Simulation summary

| formula | symmetry | case | theory | remark | result |
|---|---|---|---|---|---|
| IrRhZnAl | F-43m | - | GGA-PBEsol | - | N(E) within ~0.2 eV of EF 0.253 states/eV per atom; average band velocity magnitude at EF 9.040 10⁵ m/s; Voigt–Reuss–Hill shear modulus 110.9 GPa; Hill-averaged Young's modulus 286.0 GPa; C11 346.5 GPa; C12 166.2 GPa |
| cubic Zr3In | No. 223 | - | WC | - | N(E) within ~0.2 eV of EF 1.155 states/eV per atom |
| trigonal BaSi2 | No. 164 | +2.4% [0001] uniaxial strain, lateral dimensions fixed | OFR2 | - | N(E) within ~0.2 eV of EF 0.270 states/eV per atom; average band velocity magnitude at EF 5.333 10⁵ m/s; axial stress under uniaxial loading (tensile positive) 1.849 GPa |
| cubic LuAg2Al | No. 225 | - | r2SCAN+SOC | - | N(E) within ~0.2 eV of EF 0.331 states/eV per atom; average band velocity magnitude at EF 7.383 10⁵ m/s |
| TiPtS2Te2 | P3m1 | - | r2SCAN+rVV10 | - | N(E) within ~0.2 eV of EF 0.530 states/eV per atom; spin polarization ratio near the Fermi energy 54.07 %; maximum site-projected spin moment 0.223 μ_B |
| tetragonal NbMoAg2Al4 | No. 115 | - | r2SCAN+SOC | - | N(E) within ~0.2 eV of EF 0.559 states/eV per atom |
| orthorhombic NbB | No. 62 | - | GGA-PBEsol | - | N(E) within ~0.2 eV of EF 0.218 states/eV per atom; Voigt–Reuss–Hill shear modulus 211.1 GPa; Hill-averaged Young's modulus 505.6 GPa; Poisson's ratio (Voigt–Reuss–Hill average) 0.198; longitudinal sound speed in the polycrystalline material 8.545 km s⁻¹; isotropic aggregate VS 5.245 km s⁻¹ |
| orthorhombic Zr2Zn3Al | No. 25 | - | r2SCAN meta-GGA | - | N(E) within ~0.2 eV of EF 0.484 states/eV per atom |
| MgHgMo2N4 | P-3m1 | - | EV93 | - | N(E) within ~0.2 eV of EF 0.383 states/eV per atom |
| Sr2RhAg | P4/mmm | - | DFT-LDA | doubtful | N(E) within ~0.2 eV of EF 0.267 states/eV per atom |
| cubic TiPdNiGa | No. 216 | - | M06-SX | - | N(E) within ~0.2 eV of EF 0.425 states/eV per atom; average band velocity magnitude at EF 6.847 10⁵ m/s |
| Ga3SbTe2 | P-3m1 | - | DFT-LDA | - | N(E) within ~0.2 eV of EF 0.362 states/eV per atom |
| trigonal HfV3C2N2 | No. 156 | in the HfTa3C2N2 lattice | r2SCAN-L | - | N(E) within ~0.2 eV of EF 0.560 states/eV per atom; spin polarization ratio near the Fermi energy 39.81 %; maximum site-projected spin moment 1.071 μ_B |
| rhombohedral LaNiZnSi | No. 160 | - | r2SCAN meta-GGA | - | N(E) within ~0.2 eV of EF 0.644 states/eV per atom; average band velocity magnitude at EF 3.636 10⁵ m/s; isotropically averaged Drude plasma energy 4.097 eV; in-plane Drude plasma frequency 4.471 eV; ωp ∥ c 3.220 eV; mean ρ0 × λ over crystal directions 14.42 10⁻¹⁶ Ω m² |
| hexagonal YIr3B2 | No. 191 | - | GGA-PBEsol | - | N(E) within ~0.2 eV of EF 0.307 states/eV per atom; isotropically averaged Drude plasma energy 4.493 eV; in-plane Drude plasma frequency 3.199 eV; ωp ∥ c 6.332 eV; mean ρ0 × λ over crystal directions 14.74 10⁻¹⁶ Ω m²; ab-plane ρ × λ 25.49 10⁻¹⁶ Ω m² |
| TiTaGaC | P-3m1 | +1.5% biaxial strain in the (0001) plane | DFT-LDA | - | N(E) within ~0.2 eV of EF 0.323 states/eV per atom |